Computed values

Ba7 Ge4 Te5 in Pm by DFT (r2SCAN) → magnetic moment 0.00 μB per atom
Rb4Sn2Te7 in C2/c by r²SCAN+rVV10 → magnetic moment 0.00 μB per atom
HfNiSb in F-43m by DFT (r2SCAN) → magnetic moment 0.00 μB per atom
V31O49 in P1 by DFT (r2SCAN) → magnetic moment 0.00 μB per atom
orthorhombic lanthanum vanadite by DFT (r2SCAN) → magnetic moment 0.00 μB per atom
Ba4 Ge19 Zn4 in R3c by DFT (r2SCAN) → magnetic moment 0.00 μB per atom
N5 Tb4 Zr2 in C2/m by DFT (r2SCAN) (remark: 4f moments left out) → magnetic moment 0.00 μB per atom
SrFe7Sc15InS32 in Cm by DFT (r2SCAN) → magnetic moment 0.07 μB per atom
Cu3 N2 S3 Zr2 in R3m by DFT (r2SCAN) → magnetic moment 0.00 μB per atom
C8 O15 S1 in P1 by r²SCAN+rVV10 → magnetic moment 0.00 μB per atom
ErPt4In in F-43m by DFT (r2SCAN) (remark: 4f moments left out) → magnetic moment 0.00 μB per atom
HgCdO2 in C2/m by HSE06+D3 → magnetic moment 0.00 μB per atom
SnSiF6 in C2/c by r²SCAN+rVV10 → magnetic moment 0.00 μB per atom
dihafnium selenide in P6₃/mmc by DFT (r2SCAN) → magnetic moment 0.00 μB per atom
Sc2PtAs in Cmcm by DFT (r2SCAN) → magnetic moment 0.00 μB per atom
La3 Rh3 Si2 in Pnma by DFT (r2SCAN) → magnetic moment 0.00 μB per atom